Calculated properties

Compound, Case, Theory, Remark, Result
bare TiN(100), "Si atom (bonded to 3 H and N, and to N of the surface) of intact adsorbed SiH3(NiPr2), coverage 0.86 per nm²", PBEsol ΔSCF on r2SCAN+rVV10 geometries, not checked against measurements, "Si 2p3/2 core-electron binding energy shift (ΔCEBE) relative to Si attached to 3 H and N in an isolated SiH3(NiPr2) molecule, once the adsorbate-free surface's work function is added -2.00 eV"
a-InGaZnO4 (cooling rate 3 K/ps), "Ga atom (bonded to 4 O; 3.53 Å from the defect) at an O vacancy holding one H (charge +1; as H on metal; the missing O was bonded to 2 In and 1 Ga; nearest metals Ga at 1.8 Å, In at 2.0 Å, In at 2.4 Å, Zn at 3.2 Å and Zn at 3.3 Å)", LAK on r2SCAN geometries, such values missed their lab check; a learned potential made the glass, ⁷¹Ga quadrupole coupling constant (C_Q) 22.5 MHz
amorphous In-Ga-Zn oxide (In:Ga:Zn = 1:1:4), "O atom (bonded to 4 Zn; 3.58 Å from the defect) at interstitial H (charge -1; as a hydroxyl; nearest metals Zn at 2.5 Å, In at 2.5 Å, Zn at 2.6 Å, Zn at 2.6 Å and In at 2.7 Å)", HSE06 on r2SCAN geometries, "such values missed their lab check; a learned potential made the glass; it may ionize in a larger cell; metals trap two of the electrons, and in HSE06 such forms are almost never as stable as charge +1; includes a lasting rearrangement of the glass", ¹⁷O QCC (C_Q) 2.55 MHz
the aqueous reaction HF + Si(NH2)2(OSiH3)(NHSiH3) → SiH3(NH2) + SiF(NH2)2(OSiH3), "undissociated molecules at 1 mol/L in pure water, no explicit solvent", PBE0-D3(BJ)/SMD//B3LYP-D4, checked against only a few measurements; the continuum hydrates HF too weakly, Gibbs free energy change for the reaction at 25 °C -75.7 kJ mol⁻¹
CH3OH_ads → CH3O_ads + H_ads on aluminum-terminated Al3Ta(110), -, harmonic transition-state theory on optB88-vdW//rev-vdW-DF2, the same calculation in rev-vdW-DF2 missed its lab check on barriers, "log10 of the forward rate constant in s⁻¹ at 200 °C 9.4; log10 of the forward rate constant in s⁻¹ at 300 °C 10.0; log10 of the forward rate constant in s⁻¹ at 400 °C 10.4; log10 of the site-normalized backward rate constant in s⁻¹ at unit coverages, 300 °C 1.2; log10 of the reaction probability per gas-surface collision at 300 °C -0.3"
an adlayer of atomic B on Co(0001), 0.85 nm² cell, r2SCAN+rVV10//rev-vdW-DF2, not checked against measurements; the surface itself rearranges; lies above a mixture of thinner and denser layers in rev-vdW-DF2; its magnetic state may differ from rev-vdW-DF2's, "average formation energy per adsorbate with respect to BH3 and H2 gases, 16.5 adsorbates/nm² -0.98 eV; average formation energy per adsorbate with respect to BH3 and H2 gases, 18.8 adsorbates/nm² -1.00 eV"
amorphous SiO2 of low density, "one HCl molecule, at one cell's bottleneck, in a ring of 10 Si and 10 O atoms, centred 2.72 Å from the nearest atom of the undisturbed glass, closest contact H to O 2.35 Å", transition-state theory on r2SCAN+rVV10, not checked against measurements; the glass is a bond-switching model; uncertain by an order of magnitude or more; a real film may be far more permeable, decimal logarithm of the permeability P (mol m⁻¹ s⁻¹ Pa⁻¹) of that simulation cell in the dilute-gas limit at 200 °C -13.6; decimal logarithm of the permeability P (mol m⁻¹ s⁻¹ Pa⁻¹) of that simulation cell in the dilute-gas limit at 400 °C -13.8; decimal logarithm of the permeability P (mol m⁻¹ s⁻¹ Pa⁻¹) of that simulation cell in the dilute-gas limit at 900 °C -13.8
first intermediate in the aqueous cleavage of the Si-Si bond of Si(OH)3-SiH2OH (a cluster model of silicon) by F⁻, "3 further explicit waters, etchant at 1 mol/L, associative path; at this point: adduct", B3LYP-D4/C-PCM, -, d(Si–Si) for the bond to the leaving group 2.350 Å; new-bond length d(Si–F) 1.811 Å; angle between the newly formed bond and the leaving-group bond 81 deg
metathesis reaction NbBr5(g) + SiH3N(CH3)2(g) → Nb(N(CH3)2)Br4(g) + SiH3Br(g), -, ωB97X-D3(BJ), -, reacting Nb-Br bond length in reactant 1 2.45 Å; first-reactant Mayer bond order for the Nb–Br bond that undergoes reaction 1.16; net charge on the Nb atom in reactant 1 by Hirshfeld partitioning 0.61 e; r(Si-N) for the reacting bond of reactant 2 1.72 Å; Mayer bond index for the Si-N bond that reacts in the second reactant 1.11; Hirshfeld charge on Si in the second reactant 0.34 e
hydroxylated monoclinic HfO2(-111) with 2.3 terminal and 2.3 bridging OH/nm², "reaction O-H* + SiMe3(NMe2) → O-SiMe3* + HNMe2 (first ligand exchange), 1.31 nm² cell", HSE06-D3(BJ)//r2SCAN+rVV10, not checked against measurements; other bonds change too, "ΔE_rxn from the separated reactants to the separated products -1.21 eV; reaction energy ΔE, separated reactants → adsorbed products (before desorption) -1.66 eV; desorption energy E_des (gaseous product) 0.45 eV"
CH2C on Si-terminated tetragonal MoSi2(112), -, rev-vdW-DF2, the surface itself rearranges, "d(C_ads–Si_surf), shortest 1.86 Å; d(C_ads–Mo_surf), shortest 2.27 Å; carbon–carbon bond length in the adsorbate 1.42 Å; r(C–H) within the adsorbate 1.10 Å"
bare W(110), "Hf atom (in C6H18HfN3; bonded to 3 N, and to 2 W of the surface) of the adsorbed product of the step Hf(NMe2)4 → Hf(NMe2)3* + NMe2*, coverage 0.88 per nm²", RPBE ΔSCF on r2SCAN+rVV10 geometries, not checked against measurements; the product may have lower forms; less sure for a transition metal in a compound, "core-level Hf 4f7/2 binding-energy shift (relative to Hf bonded to 4 N in gaseous Hf(NMe2)4, after adding the adsorbate-free surface's work function) -0.54 eV"
aqueous Ga–As oxidation reaction between H2O2 and the Ga(OH)2(H2O)–AsH2 molecular cluster model of GaAs, "2 further explicit waters, etchant at 1 mol/L, an alternative to the lowest path found, multistep oxidation", PBE0-D3(BJ)/SMD//B3LYP-D4, "this method missed its lab check; the metal has fewer neighbors than in many solids, so may react far more easily than its film; the metal may hold too few waters; ωB97M-V's barriers on metals are below measured ones", ΔG‡ at 25 °C (maximum rise in G from the reactants or any prior minimum) 91.1 kJ mol⁻¹
single gas-phase pair of neutral Pt and Hg atoms, "lowest electronic state found, relative to the separate atoms", scalar-relativistic Hartree-Fock, not checked against measurements, interatomic potential energy U(r) at r = 1 Å 364.4 eV; interatomic potential energy U(r) at r = 1.1 Å 235.2 eV
bare RuAl(110) surface, "Co atom (bonded to 5 C and Co, and to 2 Al and Ru of the surface) of intact adsorbed dicobalt hexacarbonyl tert-butylacetylene, coverage 1.00 per nm²", r2SCAN ΔSCF on r2SCAN+rVV10 geometries, "not checked against measurements; at best metastable, as a reacted form is lower; less sure for a transition metal in a compound", "core-level Co 2p3/2 binding-energy shift (relative to Co bonded to 5 C and Co in gaseous CCTBA, after adding the adsorbate-free surface's work function) -3.06 eV; initial-state part of the Co 2p3/2 shift (relative to Co bonded to 5 C and Co in gaseous CCTBA, after adding the adsorbate-free surface's work function) -0.78 eV; final-state (screening) part of the Co 2p3/2 shift (relative to Co bonded to 5 C and Co in gaseous CCTBA, after adding the adsorbate-free surface's work function) -2.28 eV"
CH2CHC(O)CHCHCHCH + O → CH2CHC(O)CHCHCHC + OH reaction with all species adsorbed on Ni(111), -, r2SCAN+rVV10//rev-vdW-DF2, "not checked against measurements; close to its periodic image, so may depend on the cell's size", "reaction energy E_rxn, non-interacting separate adsorbates 0.01 eV"
normal spinel magnesium aluminate, cobalt substitutional on magnesium (CoMg), HSE06, a further charge may be stable; this method missed its lab check, minimum stable charge state -1 e
P at the Σ3 (112)[1-10] symmetric tilt grain boundary in fcc Cu, "substituting for Cu, 3.19 solute atoms per nm²", r2SCAN, -, closest P-Cu approach 2.37 Å; Bader charge of the P solute -0.59 e; change in grain boundary normal expansion with respect to the clean boundary 0.11 Å
short-circuited Pt(001)/PbTiO3(001)/Pt(001) capacitor with a tetragonal P4mm film, "17 cation planes thick, ending in PbO, fcc Pt strained to fit the film, abrupt single-domain model, with Ca in place of all the outermost cations at its top interface, polarized toward the top interface, at the interface that the polarization points away from", r2SCAN+rVV10, not checked against measurements, vertical distance between the outermost film cations and the electrode's surface plane 2.56 Å; rumpling of the electrode's first atomic plane 0.34 Å; electrode Bader charge (half nearest the interface) 0.46 e/nm²; average Bader charge of the film's outermost O atoms -1.11 e; largest outward offset of the film's O from its terminal cation layer 0.35 Å
Si(111) slab with every first-layer Si singly terminated by H, "reacted RuO4 (split into Ru (on Si), 2 × OH (with H from the slab, on Si) and 2 × O (on Si)), coverage 0.87 per nm²", r2SCAN on r2SCAN+rVV10 geometries, other products may be lower, ΔE_vac (adsorbate-covered minus adsorbate-free surface) -0.47 eV
O vacancy decorated with NH near the interface of amorphous HfO2 on amorphous InGaZn4O7, 0.6 Å into the amorphous InGaZn4O7 from interface 1, TASK, one site in one model; a metastable level in HSE06; the glass itself may hold the carrier; the passivant doesn't stay bonded at the defect; includes a wider rearrangement of the stack; the same calculation in HSE06 missed its lab check, thermodynamic charge-state transition energy (+4/+3) measured from the valence band top of amorphous InGaZn4O7 0.08 eV
vacuum-separated ZrO2 (111) slab containing 5 cation planes and constructed from the non-centrosymmetric orthorhombic structure (space group Pca2_1), "polar axis c, at +1.5% biaxial strain, bare", one-shot HSE06 on r2SCAN+rVV10 orbitals and geometries, not checked against measurements; includes the effect of the field from its faces' net charge, "(E_slab − N·E_bulk)/(2A), with E_bulk at the same strain as the slab 1.280 J/m^2; energy difference ΔE relative to the undeformed monoclinic (P21/c) bulk crystal 456.5 meV per cation"
the reaction CH2CCHC(CH2)OH* → CH2CCHC(CH2)O* + H* on Sc/Si-terminated ScSi(010) (axes c < a < b), -, optB88-vdW//rev-vdW-DF2, the same calculation in rev-vdW-DF2 missed its lab check, "forward barrier Ea,fwd, referenced to the adsorbed reactant 0.44 eV; transition-state energy referenced to the vapor-phase reactant -2.66 eV"
"P42/nmc tetragonal Hf0.5Zr0.5O2, Ni on 6.25% of cation sites, compensating O vacancies on 3.12% of O sites", "stress-free, one quasi-random Hf15Zr15Ni2O62 cell", r2SCAN+rVV10, "not checked against measurements; the tetragonal cell is distorted, and is tetragonal only on average", "B_VRH 187 GPa; Hill shear modulus, GH 56 GPa"